Computed values

Compound, Symmetry, System, Theory, Remark, Isotropic ⁹¹Zr HFCC [MHz]
baddeleyite (zirconia), -, "Ti–Sc defect pair (TiZr–ScZr), charge 0, spin 1/2, about C1 symmetry, nucleus: Zr with 7 O at 2.04 to 2.26 Å, 2.18 Å from the atom with the most spin", HSE06, "a lower, rearranged state exists; the isotropic part is numerically unsure by about 3 MHz; the isotropic part lacks core polarization", 10.3
ordered Hf0.5Zr0.5O2, "Pc, #7", "Si–N defect pair (SiHf–NO), polar orthorhombic phase, Hf and Zr in alternate (001) planes, charge 0, spin 1/2, on the O site with 2 Hf and 1 Zr at a mean 2.11 Å, about C1 symmetry, nucleus: Zr with 6 O at 2.11 to 2.31 Å and 1 N at 2.32 Å, 2.32 Å from the atom with the most spin", HSE06, this charge is never the stable one; the isotropic part is numerically unsure by about 3 MHz; the isotropic part lacks core polarization, 14.0